Computed values

Y2RhGa2 (C2/m)
functional: r2SCAN
density of states at the Fermi level: 0.46 per eV per atom

La3Sb (Pm-3m)
functional: r²SCAN+rVV10
density of states at the Fermi level: 1.11 per eV per atom

rubidium (Fddd)
functional: r2SCAN
density of states at the Fermi level: 0.89 per eV per atom

MgCo6As3P (P-6m2)
functional: r2SCAN
density of states at the Fermi level: 0.31 per eV per atom

La4MnGa12 (Im-3m)
functional: r2SCAN
density of states at the Fermi level: 0.40 per eV per atom

Ca2Pd3Pt (R-3m)
functional: r2SCAN
density of states at the Fermi level: 0.58 per eV per atom

Mg3Au (P-3c1)
functional: r2SCAN
density of states at the Fermi level: 0.28 per eV per atom

Y2Ir5GeB2 (P4/mbm)
functional: r2SCAN
density of states at the Fermi level: 0.24 per eV per atom

Na2MnScS4 (P2/m)
functional: r2SCAN
density of states at the Fermi level: 0.18 per eV per atom

CrFe (Cmme)
functional: r2SCAN
density of states at the Fermi level: 0.67 per eV per atom

Fe2Zn (P-3m1)
functional: r2SCAN
density of states at the Fermi level: 0.53 per eV per atom

V2ZnC (P63/mmc)
functional: r2SCAN
density of states at the Fermi level: 0.42 per eV per atom

TmCo2Ge2 (I4/mmm)
functional: r2SCAN
density of states at the Fermi level: 0.34 per eV per atom

AcHg2Al2 (P4/nmm)
functional: r2SCAN
density of states at the Fermi level: 0.31 per eV per atom

Er5S7 (C2/m)
functional: r2SCAN
density of states at the Fermi level: 0.11 per eV per atom

HfZrCo (Fmmm)
functional: r2SCAN
density of states at the Fermi level: 0.74 per eV per atom

InMo6Se8 Chevrel phase
functional: r2SCAN
density of states at the Fermi level: 0.63 per eV per atom

ScNi2Ir (P4/mmm)
functional: r2SCAN
density of states at the Fermi level: 0.72 per eV per atom

Ba2Al3 (Immm)
functional: r2SCAN
density of states at the Fermi level: 0.59 per eV per atom

Cr2ZrTaO8 (Cmmm)
functional: r²SCAN+U
density of states at the Fermi level: 0.26 per eV per atom

ScPdCuSn (F-43m)
functional: r2SCAN
density of states at the Fermi level: 0.34 per eV per atom

Zr5Ge4 (P6_3/mcm)
functional: r2SCAN
density of states at the Fermi level: 0.42 per eV per atom

CoSbTe (P2/m)
functional: r2SCAN
density of states at the Fermi level: 0.22 per eV per atom

BaAu2Sn2 (I4/mmm)
functional: r2SCAN
density of states at the Fermi level: 0.41 per eV per atom